* AgAu5In2 (space group I4/mmm): DFT (PBEsol) volume per atom 17.9 A^3/atom
* Na₂Ag₂SeTe (space group P-6m2): N12 volume per atom 24.2 A^3/atom
* Ni2Ga2Al (space group P-3m1), +1% biaxial strain in the (0001) plane: PET-OMAD-S (machine-learned potential) volume per atom 13.7 A^3/atom
* Hf₂CrIn (space group P4/mmm), [100] axis strained uniaxially by +2.4%: HSE06 hybrid DFT volume per atom 19.3 A^3/atom
* Ru₃As₂ (space group P-3m1): HSE06 hybrid DFT volume per atom 14.9 A^3/atom
* BaCa₂P₂ (space group P-3m1), [11-20] axis strained uniaxially by +3%: DFT-LDA volume per atom 29.3 A^3/atom
* GaAl₂P₂Sb (space group I-4m2): r2SCAN meta-GGA volume per atom 23.2 A^3/atom
* YAuS₂ (space group C2/m): SevenNet-0 (machine-learned potential) volume per atom 27.2 A^3/atom